HSE06 on r²SCAN geometries gives a Ga atom (bonded to 4 O; 3.89 Å from the defect) at an O vacancy (charge 0; the missing O was bonded to 2 In and 1 Ga; nearest metals Ga at 1.6 Å, In at 1.7 Å, In at 2.5 Å, In at 3.5 Å and In at 3.5 Å) in a-InGaZnO₄ (cooling rate 270 K/ps) (remark: such values missed their lab check; a learned potential made the glass; the sign means little, as η is near 1) a ⁷¹Ga quadrupole coupling C_Q (eQV_zz/h) of 18.3 MHz.

optB88-vdW on rev-vdW-DF2 geometries predicts that an ordered monolayer of the carboxylic acid C7H5F9O2 (R-COOH → RCOO* + H*, R = 1H,1H,2H,2H-perfluorohexyl, H* on a surface anion) on bare Cu2O(111) (3.23 molecules per nm², 1 per cell) (remark: not checked against measurements; a non-stoichiometric surface may be more stable; protons moved, so the layer isn't quite the equation's product; includes a rearrangement of the surface) has a per-molecule reaction energy ΔE_r (from the uncoated surface and gaseous reactant, ΔE_r < 0 favorable) of -2.29 eV.